(100)-oriented orthorhombic NbRhNi surface (space group Amm2), 13.5-Å-thick slab by MS0 => computed energy band gap 0.00 eV